Simulation summary

## Sc₃Zr(112̄0) surface (P6̄m2, #187), 4.9 Å film
HSE results
DOS within ~0.2 eV of EF: 0.736 states/eV per atom

## In5P2As3 (Cm), neutral P-on-In antisite (site 2 of 5), 30-atom cell, from the pure elements
r²SCAN results
remark: doubtful
E_f: 2.5 eV

## Ir₃Pt (C2/m, #12), Ag-for-Pt substitution, 1 in 9
HSE results
DOS within ~0.4 eV of EF: 0.772 states/eV per atom

## FeRh₂Pt (P4/mmm, #123), neutral Pt vacancy, 32-atom cell
HSE results
DOS within ~0.4 eV of EF: 0.527 states/eV per atom
spin polarization near the Fermi level: 1.01 %
net spin magnetisation per cell: 37.24 μ_B
maximum spin magnetic moment on a single atom: 3.707 μ_B

## body-centered tetragonal Ga(100) surface, 11.2 Å film
GGA-PBEsol results
surface energy per unit area: 0.7 J m⁻²
experiment: Ga (Cmce): mean surface energy = 0.77 J/m² (293 K)

## NaLaRuH₆ (F4̄3m, #216)
r²SCAN results
unit-cell edge length a: 7.292 Å

## Y₂PtIn, (110)-cut slab, about 10 Å thick (on the ordered crystal's own axes), with Ga for the outermost In
HSE results
remark: doubtful: this k-mesh is coarse for a metal
electron work function: 3.3 eV

## BaTeSe(100) surface (Imm2, #44), 8.7 Å film
MS-B86bl results
DOS within ~0.2 eV of EF: 0.212 states/eV per atom

## Ag₂HgSnSSe₃ (Cm, #8), Cd-for-Hg substitution, 1 in 4
PET-OMat-S+D3(BJ) (machine-learned potential) results
ΔE_sub: -0.8 eV

## Sc₃Pd₂Ge₄ (C2/m, #12), Al-for-Ge substitution (9-fold site), 1 in 12
DFT-LDA results
DOS within ~0.4 eV of EF: 0.469 states/eV per atom

## Zr₂WPdSi₄ (Pm, #6)
r²SCAN results
unit-cell edge length a: 5.401 Å
b-axis lattice constant: 3.689 Å
length of lattice vector c: 6.456 Å
density ρ: 7.618 g/cm^3
mean nearest-neighbor separation: 2.552 Å
average distance d_avg from W to the 7 nearest atoms: 2.603 Å

## Hf₂ZrC₂N (P3̄m1, #164)
PET-OMat-S (machine-learned potential) results
frequency of the lowest Γ-point optical mode (negative values denote imaginary frequencies): 94.78 1/cm

## YHg₃ (P6₃/mmc, #194), Ag-for-Hg substitution, 1 in 18
HSE results
ΔE_sub: 0.2 eV

## Hf₃TiS₄Se₄ (Pm, #6), 2D sheet, 1 layer
HSE06+D3 results
CBM depth below vacuum: 5.1 eV

## Rb₂MnCl₅Br (I4mm, #107), neutral Mn vacancy, 36-atom cell, from the pure elements
PET-OMat-S (machine-learned potential) results
E_f: 5.1 eV

## MgZn₂Ga₂O₆ (Cm, #8)
MACE-MPA-0+D3(BJ) (machine-learned potential) results
mean atomic volume: 11 Å³/atom